DFT results

1. glassy Ga₂O₃, Ga atom (neighbours O at 1.92, 1.93, 1.94, 1.96 and 2.01 Å; nearest metal Ga at 2.92 Å; 5.17 Å from the defect) at an O vacancy (charge +1; the missing O was bonded to 3 Ga; nearest metals Ga at 1.9 Å, Ga at 2.4 Å, Ga at 3.0 Å, Ga at 3.2 Å and Ga at 3.7 Å): HSE06 on r2SCAN geometries (remark: a learned potential made the glass; this form is never the stable one in HSE06) spin-up minus spin-down s-electron count in the atomic PAW sphere 0.004 electrons, spin-up minus spin-down p occupancy of the atom's PAW sphere 0.003 electrons, d spin density integrated over the atom's PAW sphere 0.001 electrons